Calculated properties

Task: estimate the LDA result for Sb<sub>2</sub>TiZr (P2<sub>1</sub>, #4).
Answer: N(E) within ~0.2 eV of E<sub>F</sub> 0.527 states/eV per atom

Q: What does PBEsol give for SrAuZn3 (I4mm)?
A: The N(E) within ~0.2 eV of E<sub>F</sub> is 0.504 states/eV per atom, the polycrystalline shear modulus in the Voigt-Reuss-Hill approximation is 19.88 GPa, the Hill-averaged Young's modulus is 54.17 GPa, the stiffness matrix element C11 is 88.51 GPa, the stiffness matrix element C12 is 42.12 GPa and the stiffness matrix element C13 is 61.23 GPa.

Q: What does PBEsol give for Fe<sub>5</sub>NiPd<sub>3</sub>Pt (P4mm, #99)?
A: The N(E) within ~0.2 eV of E<sub>F</sub> is 0.691 states/eV per atom, the near-E<sub>F</sub> spin polarization is -53.64 %, the polycrystalline shear modulus in the Voigt-Reuss-Hill approximation is 97.33 GPa, the Hill-averaged Young's modulus is 252.3 GPa, the stiffness matrix element C11 is 380.8 GPa and the stiffness matrix element C12 is 80.42 GPa.

Task: estimate the HSE06 result for Pt7Au2 (P-31m).
Answer: N(E) within ~0.2 eV of E<sub>F</sub> 0.852 states/eV per atom

Task: estimate the HISS result for Ag<sub>8</sub>Pd (I4/mmm, #139).
Answer: N(E) within ~0.2 eV of E<sub>F</sub> 0.201 states/eV per atom

Task: estimate the r²SCAN result for the (110) surface of ScPtSn (F-43m) (6.7 Å film).
Answer: N(E) within ~0.2 eV of E<sub>F</sub> 0.850 states/eV per atom

Q: What does LDA give for the BiN<sub>2</sub>Sc<sub>4</sub>Sn(11-20) surface (P-6m2, #187) (6.6 Å slab)?
A: The N(E) within ~0.2 eV of E<sub>F</sub> is 0.696 states/eV per atom.

Q: What does r²SCAN give for the hexagonal close-packed Al(10-11) surface (10.9 Å slab)?
A: The N(E) within ~0.2 eV of E<sub>F</sub> is 0.452 states/eV per atom.

Task: estimate the r2SCAN+rVV10 result for the (100) surface of MgLa2Y (I-4m2) (4.9 Å film).
Answer: N(E) within ~0.2 eV of E<sub>F</sub> 1.450 states/eV per atom

Task: estimate the HSE06 result for the Ag<sub>2</sub>V<sub>3</sub>(110) surface (I4/mmm, #139) (6.4 Å slab).
Answer: N(E) within ~0.2 eV of E<sub>F</sub> 0.478 states/eV per atom

Task: estimate the vdW-DF3-opt1 result for the (010) surface of CaCuIn2 (Cmcm) (5.3 Å film) (remark: doubtful: the average over energy may be far from the value at the Fermi level itself, and can even change the other way).
Answer: N(E) within ~0.2 eV of E<sub>F</sub> 0.597 states/eV per atom

Q: What does PBEsol give for a (110) film of CV2 (about 7 Å thick, with Mo for the outermost V)?
A: The N(E) within ~0.2 eV of E<sub>F</sub> is 0.992 states/eV per atom.

Task: estimate the optPBE-vdW result for MnTa (Pm-3m, #221).
Answer: N(E) within ~0.2 eV of E<sub>F</sub> 0.262 states/eV per atom and average electron speed at the Fermi level 6.827 10⁵ m/s

Q: What does r²SCAN give for PdTi<sub>5</sub> (P4/mmm, #123)?
A: The N(E) within ~0.2 eV of E<sub>F</sub> is 1.154 states/eV per atom.

Task: estimate the HSE06 result for the AgAlCu<sub>2</sub>(100) surface (Pmmn, #59) (12.9 Å slab).
Answer: N(E) within ~0.2 eV of E<sub>F</sub> 0.311 states/eV per atom

Q: What does MVS give for the Nb<sub>5</sub>Se<sub>4</sub>(110) surface (I4/m, #87) (20.9 Å slab)?
A: The N(E) within ~0.2 eV of E<sub>F</sub> is 0.465 states/eV per atom.

Q: What does PBEsol give for the Au<sub>8</sub>Mg<sub>2</sub>Pd(001) surface (C2/m, #12) (18.6 Å slab)?
A: The N(E) within ~0.2 eV of E<sub>F</sub> is 0.317 states/eV per atom.

Q: What does SG4 give for the MoTa<sub>8</sub>(100) surface (I4/mmm, #139) (14.7 Å slab)?
A: The N(E) within ~0.2 eV of E<sub>F</sub> is 0.922 states/eV per atom.

Q: What does r2SCAN+rVV10 give for the Co<sub>2</sub>Ni<sub>2</sub>Pd(10-11) surface (R-3m, #166) (6.6 Å slab)?
A: The N(E) within ~0.2 eV of E<sub>F</sub> is 1.035 states/eV per atom, the near-E<sub>F</sub> spin polarization is -71.75 % and the highest spin magnetic moment among all atomic sites is 2.070 μ_B.

Task: estimate the N12 result for the InRu<sub>4</sub>Sc<sub>5</sub>(101) surface (P4/mmm, #123) (9.4 Å slab).
Answer: N(E) within ~0.2 eV of E<sub>F</sub> 0.875 states/eV per atom

Task: estimate the r2SCAN+D3(BJ) result for the AlRhRuSi(110) surface (F-43m, #216) (4.2 Å slab) (remark: doubtful).
Answer: N(E) within ~0.2 eV of E<sub>F</sub> 0.627 states/eV per atom

Q: What does HSE06 give for the (100) surface of Pd5Se (C2/m) (15.4 Å film)?
A: The N(E) within ~0.2 eV of E<sub>F</sub> is 0.557 states/eV per atom.

Task: estimate the mBEEF result for Ga<sub>2</sub>Ru<sub>2</sub>Sc (P4/mbm, #127).
Answer: N(E) within ~0.2 eV of E<sub>F</sub> 0.341 states/eV per atom

Q: What does r²SCAN give for the (001) surface of CoPt4Cu5 (P-1) (11.3 Å film)?
A: The N(E) within ~0.2 eV of E<sub>F</sub> is 0.578 states/eV per atom, the near-E<sub>F</sub> spin polarization is -27.74 % and the highest spin magnetic moment among all atomic sites is 2.270 μ_B.